HSE predicts that SnGeSi6 in Pmm2, no. 25 has a theoretical smallest direct gap of 0.857 eV.
DD-RSH-CAM gives SrO2 in C2/c, no. 15 (ε_biax = -2.25% in the (001) plane, all other strains zero) a theoretical smallest direct gap of 7.839 eV.
DD-RSH-CAM gives AgTl2AlF6 in Fm-3m a theoretical smallest direct gap of 7.015 eV.
DD-RSH-CAM predicts that ZnCd3SeTe3 in Pmm2 has a theoretical smallest direct gap of 1.773 eV.
MN12-SX gives Cd5STe4 in R3m, no. 160 a theoretical smallest direct gap of 1.042 eV.
WC gives Ba3P2O2S6 in P-3m1, no. 164 a theoretical smallest direct gap of 1.978 eV.
sX-LDA predicts that Sc2AlN3 in P-3m1, no. 164 (+0.8% equibiaxial strain in (0001)) has a theoretical smallest direct gap of 2.856 eV.
HSE predicts that Pb5Se4Te in R-3m, no. 166 (+2% equibiaxial strain in (0001)) has a theoretical smallest direct gap of 0.905 eV, an energy relative to the unstrained cell of 5.402 meV/atom and a mean in-plane stress, positive in tension of 1.397 GPa.
HISS+SOC gives SrMg3O4 in Pm-3m, no. 221 a theoretical smallest direct gap of 4.838 eV.
mTASK predicts that InGaAlSb3 in C2221, no. 20 has a theoretical smallest direct gap of 1.187 eV.
HSE12 predicts that HgBeZn2S4 in R3m, no. 160 has a theoretical smallest direct gap of 2.379 eV.
DD-r²SCANH predicts that NaRb2TlF6 in R-3, no. 148 (ε_biax = -2.25% in the (0001) plane, all other strains zero) has a theoretical smallest direct gap of 9.034 eV.
HSE predicts that In3GaN4 in P3m1 has a theoretical smallest direct gap of 0.995 eV.
LDA gives AlPbO3 in P-31m, no. 162 a theoretical smallest direct gap of 0.832 eV.
GW (G0W0@PBEsol) gives BaMg2S3 in Immm, no. 71 a theoretical smallest direct gap of 3.602 eV.
GGA-PBEsol gives CaB2C2 in I4/mcm a theoretical smallest direct gap of 0.756 eV.
HSE predicts that Mg2BN2Cl in C2/c, no. 15 has a theoretical smallest direct gap of 5.230 eV.
HSE gives Al6PAs3Sb2 in P-4m2, no. 115 a theoretical smallest direct gap of 1.516 eV.
HSE predicts that ZnGeO3 ilmenite (-1.5% equibiaxial strain in (11-20)) has a theoretical smallest direct gap of 4.711 eV.
LC-ωPBE gives In5P4Sb in I-4m2, no. 119 a theoretical smallest direct gap of 5.470 eV.
LDA gives CsTlCu2Br3Cl in P1, no. 1 (-2.4% equibiaxial strain in (001)) a theoretical smallest direct gap of 2.572 eV.
DD-RSH-CAM gives ScSeCl in Pmmn a theoretical smallest direct gap of 3.049 eV.
QSGW gives YAlN2 in P3m1, no. 156 (under uniaxial strain of +3% in the [1-100] direction, other dimensions fixed) a theoretical smallest direct gap of 3.938 eV.
optB88-vdW predicts that LiVF6 in C2/m, no. 12 ([001] axis strained uniaxially by -2.4%) has a theoretical smallest direct gap of 3.040 eV.